Relaxed structures from a DFT study of WCl5 adsorbed on a free monolayer of MoS2, with one top S in 16 missing

They can include metastable forms and reference structures, such as a clean host or a free molecule. Learned potentials proposed many of the starting structures, and made any amorphous part.

A slab (Cl5Mo16S31W, net moment 1 μB), relaxed in r2SCAN+rVV10 with the first atom held:
53
Lattice="12.6927 0 0 -6.3464 10.9922 0 0 0 24" pbc="T T F"
S 1.587 0.916 5.052
S 6.328 9.175 4.998
S 4.746 0.934 5.108
S 7.91 0.934 5.108
S 11.07 0.916 5.051
S -0.018 3.68 5.076
S 3.166 3.674 5.094
S 6.328 3.674 5.107
S 9.489 3.674 5.094
S -1.607 6.431 5.08
S 1.57 6.431 5.079
S 4.763 6.421 5.054
S 7.893 6.421 5.054
S -3.196 9.199 5.054
S -0.019 9.189 5.097
S 3.159 9.199 5.053
Mo -0.018 1.817 6.605
Mo 3.15 1.838 6.65
Mo 9.506 1.838 6.649
Mo -1.611 4.594 6.634
Mo 1.574 4.594 6.634
Mo 4.748 4.606 6.649
Mo 7.908 4.606 6.65
Mo -3.22 7.361 6.611
Mo -0.018 7.35 6.638
Mo 3.182 7.361 6.61
Mo 6.328 7.399 6.567
Mo -4.826 10.063 6.567
Mo 4.789 10.063 6.566
Mo 6.328 1.848 6.668
Mo -1.618 10.094 6.652
Mo 1.581 10.094 6.651
S 1.52 0.858 8.16
S 4.729 0.926 8.217
S 7.927 0.926 8.217
S 11.136 0.857 8.158
S -0.018 3.66 8.17
S 3.15 3.683 8.202
S 6.328 3.693 8.216
S 9.507 3.683 8.202
S -1.625 6.439 8.176
S 1.589 6.439 8.176
S 4.781 6.505 8.164
S 7.874 6.505 8.165
S -3.28 9.173 8.167
S -0.018 9.171 8.204
S 3.243 9.173 8.166
Cl 6.303 9.127 10.321
Cl -0.066 2.065 11.322
Cl 3.964 10.848 11.689
W 6.278 10.859 11.732
Cl -4.101 10.857 11.756
Cl 6.246 10.351 13.905

A slab (Cl5Mo16S31W, net moment 1 μB), relaxed in r2SCAN+rVV10 with the first atom held:
53
Lattice="12.6927 0 0 -6.3464 10.9922 0 0 0 24" pbc="T T F"
S 1.587 0.916 5.052
S -3.195 9.197 5.049
S 6.33 9.175 4.999
S 4.748 0.933 5.102
S 7.915 0.932 5.104
S 11.076 0.913 5.055
S -0.015 3.677 5.08
S 3.167 3.674 5.094
S 6.331 3.673 5.102
S 9.497 3.671 5.093
S -1.603 6.428 5.079
S 1.572 6.428 5.078
S 4.768 6.422 5.051
S 7.896 6.42 5.051
S -0.014 9.186 5.092
S 3.165 9.199 5.053
Mo -0.015 1.815 6.61
Mo 3.153 1.836 6.647
Mo 9.511 1.835 6.648
Mo -1.606 4.592 6.637
Mo 1.576 4.593 6.637
Mo 4.752 4.605 6.646
Mo 7.913 4.602 6.643
Mo -0.015 7.348 6.636
Mo -3.215 7.359 6.608
Mo 3.185 7.36 6.607
Mo 6.332 7.399 6.567
Mo -4.824 10.064 6.565
Mo -1.614 10.091 6.644
Mo 1.584 10.091 6.647
Mo 4.794 10.062 6.57
Mo 6.331 1.846 6.662
S 1.525 0.856 8.164
S 4.734 0.923 8.21
S 7.929 0.924 8.211
S 11.139 0.856 8.166
S -0.015 3.656 8.176
S 3.155 3.682 8.2
S 6.332 3.69 8.209
S 9.508 3.681 8.201
S -1.622 6.44 8.176
S 1.592 6.439 8.175
S 4.783 6.507 8.158
S 7.879 6.498 8.157
S -3.276 9.175 8.157
S -0.016 9.171 8.199
S 3.245 9.171 8.164
Cl 6.51 8.822 10.539
Cl 6.015 5.709 11.335
Cl -3.294 7.69 11.389
W 7.317 7.329 12.122
Cl 8.161 5.921 13.744
Cl 6.601 8.714 13.726

A slab (Cl5Mo16S31W, net moment 1 μB), relaxed in r2SCAN+rVV10 with the first atom held:
53
Lattice="12.6927 0 0 -6.3464 10.9922 0 0 0 24" pbc="T T F"
S 1.587 0.916 5.052
S 4.767 0.886 5.081
S 7.936 0.882 5.101
S 11.093 0.858 5.12
S -0.008 3.628 5.094
S 3.176 3.644 5.083
S 6.347 3.633 5.101
S 9.512 3.626 5.107
S -1.593 6.373 5.094
S 1.593 6.382 5.093
S 4.779 6.385 5.114
S 7.906 6.379 5.119
S -3.144 9.111 5.052
S 0.013 9.122 5.083
S 3.188 9.14 5.114
S 6.342 9.124 5.166
Mo -0.005 1.794 6.65
Mo 3.171 1.808 6.628
Mo 6.344 1.797 6.65
Mo 1.586 4.545 6.644
Mo -3.179 7.292 6.649
Mo -0.001 7.294 6.644
Mo -1.579 10.036 6.628
Mo -4.697 10.079 6.563
Mo 9.513 1.795 6.667
Mo -1.587 4.546 6.653
Mo 4.754 4.541 6.656
Mo 7.927 4.542 6.667
Mo 3.175 7.295 6.659
Mo 6.334 7.272 6.702
Mo 1.579 10.04 6.656
Mo 4.735 10.043 6.702
S 1.594 0.87 8.179
S 4.749 0.876 8.186
S 7.919 0.88 8.215
S 11.103 0.901 8.223
S 0.002 3.628 8.203
S 3.163 3.62 8.201
S 6.338 3.62 8.215
S 9.521 3.631 8.215
S 4.733 6.348 8.224
S -1.588 6.381 8.203
S 1.579 6.374 8.204
S 7.948 6.366 8.223
S -3.18 9.139 8.179
S -0.014 9.123 8.201
S 3.133 9.119 8.224
Cl 6.221 9.053 8.441
Cl 6.273 6.919 11.524
Cl -4.614 10.11 11.452
Cl 4.412 10.104 11.533
W 6.264 9.048 12.219
Cl 6.313 9.067 14.454

A slab (Cl5Mo16S31W, net moment 1 μB), relaxed in r2SCAN+rVV10 with the first atom held:
53
Lattice="12.6927 0 0 -6.3464 10.9922 0 0 0 24" pbc="T T F"
S 1.587 0.916 5.052
S 6.33 9.176 5.002
S 4.747 0.938 5.103
S 7.911 0.937 5.103
S 11.072 0.917 5.051
S -0.016 3.68 5.076
S 3.167 3.677 5.094
S 6.329 3.678 5.106
S 9.491 3.676 5.092
S -1.606 6.432 5.075
S 1.571 6.431 5.079
S 4.766 6.424 5.056
S 7.891 6.424 5.055
S -3.198 9.2 5.051
S -0.018 9.189 5.089
S 3.164 9.199 5.051
Mo -0.017 1.817 6.605
Mo 3.151 1.839 6.647
Mo 9.508 1.839 6.646
Mo -1.609 4.595 6.632
Mo 1.574 4.595 6.635
Mo 4.749 4.608 6.65
Mo 7.909 4.608 6.649
Mo -3.218 7.362 6.607
Mo -0.019 7.352 6.634
Mo 3.183 7.362 6.609
Mo 6.329 7.401 6.573
Mo -4.824 10.066 6.569
Mo -1.617 10.095 6.644
Mo 1.581 10.095 6.643
Mo 4.791 10.067 6.568
Mo 6.329 1.849 6.664
S 1.522 0.861 8.163
S 4.731 0.926 8.212
S 7.927 0.925 8.211
S 11.136 0.862 8.162
S -0.018 3.656 8.169
S 3.15 3.684 8.202
S 6.329 3.694 8.214
S 9.508 3.684 8.2
S -1.626 6.44 8.169
S 1.589 6.441 8.174
S 4.781 6.507 8.167
S 7.878 6.507 8.166
S -3.276 9.174 8.162
S -0.018 9.177 8.193
S 3.243 9.176 8.159
Cl -0.17 5.3 11.293
Cl -1.488 8.221 11.302
Cl 1.703 8.558 11.294
W 0.293 7.202 12.374
Cl 2.082 6.167 13.402
Cl -0.597 7.695 14.356

A slab (Cl5Mo16S31W, net moment 1 μB), relaxed in r2SCAN+rVV10 with the first atom held:
53
Lattice="12.6927 0 0 -6.3464 10.9922 0 0 0 24" pbc="T T F"
S 1.587 0.916 5.052
S 4.747 0.938 5.032
S 7.918 0.94 5.02
S 11.093 0.97 4.994
S -0.006 3.686 5.03
S 3.169 3.684 5.039
S 6.337 3.692 5.035
S 9.506 3.7 5.024
S -1.603 6.439 5.035
S 1.583 6.433 5.034
S -3.198 9.193 5.049
S -0.02 9.179 5.023
S 3.133 9.167 5.002
S 4.773 6.439 5.058
S 7.904 6.442 5.054
S 6.337 9.181 5.102
Mo 4.689 10.135 6.509
Mo -0.005 1.853 6.585
Mo 3.169 1.852 6.597
Mo 6.337 1.855 6.581
Mo 9.51 1.864 6.57
Mo -1.596 4.603 6.585
Mo 1.576 4.602 6.587
Mo 4.755 4.598 6.599
Mo 7.927 4.598 6.596
Mo 3.168 7.347 6.596
Mo 6.346 7.331 6.639
Mo -3.186 7.353 6.601
Mo -0.009 7.351 6.586
Mo -4.745 10.099 6.633
Mo -1.591 10.098 6.59
Mo 1.567 10.094 6.574
S 4.761 0.939 8.147
S 7.926 0.938 8.123
S 11.093 0.93 8.118
S -0.011 3.684 8.141
S 3.161 3.686 8.147
S 6.341 3.675 8.149
S 9.518 3.677 8.142
S -1.59 6.431 8.146
S 1.576 6.431 8.142
S -0.004 9.184 8.138
S 3.17 9.196 8.13
S 1.581 0.957 8.155
S 4.737 6.416 8.16
S 7.944 6.407 8.165
S -3.147 9.18 8.161
Cl 6.465 9.116 8.37
Cl 9.472 0.346 11.347
Cl 1.269 8.116 11.334
Cl 4.986 8.121 11.368
W 3.118 9.194 11.989
Cl 3.102 9.191 14.226

A slab (Cl5Mo16S31W, net moment 1 μB), relaxed in r2SCAN+rVV10 with the first atom held:
53
Lattice="12.6927 0 0 -6.3464 10.9922 0 0 0 24" pbc="T T F"
S 1.587 0.916 5.052
S 4.746 0.933 5.035
S 7.914 0.916 5.036
S 11.095 0.934 5.018
S -0.002 3.677 5.024
S 3.167 3.682 5.041
S 6.328 3.684 5.03
S 9.504 3.69 5.007
S -1.603 6.437 5.019
S 1.597 6.438 5.049
S 7.897 6.442 5.039
S -3.197 9.196 5.042
S -0.006 9.187 5.04
S 4.753 6.446 5.072
S 3.129 9.169 5.071
S 6.317 9.195 5.12
Mo 3.169 1.849 6.601
Mo -0.002 1.85 6.588
Mo 6.334 1.851 6.586
Mo 9.507 1.864 6.562
Mo -1.599 4.598 6.569
Mo 1.572 4.597 6.589
Mo 4.752 4.596 6.601
Mo 7.925 4.595 6.58
Mo -3.189 7.349 6.586
Mo -0.017 7.344 6.579
Mo 3.163 7.345 6.644
Mo 6.347 7.329 6.631
Mo -4.74 10.1 6.631
Mo -1.595 10.094 6.594
Mo 1.562 10.091 6.628
Mo 4.68 10.115 6.576
S 7.929 0.965 8.133
S 11.083 0.954 8.121
S -0.019 3.684 8.136
S 6.345 3.677 8.145
S 9.515 3.681 8.129
S -1.601 6.422 8.133
S 1.545 6.416 8.148
S -0.032 9.158 8.148
S 4.759 0.935 8.153
S 1.582 0.955 8.159
S 3.159 3.684 8.152
S 4.761 6.404 8.167
S 7.948 6.4 8.151
S -3.151 9.169 8.158
S 3.152 9.183 8.247
Cl 6.47 9.101 8.355
Cl 3.138 6.963 11
Cl 1.174 10.327 10.985
Cl 5.063 10.332 11.017
W 3.118 9.207 11.139
Cl 3.094 9.21 13.408
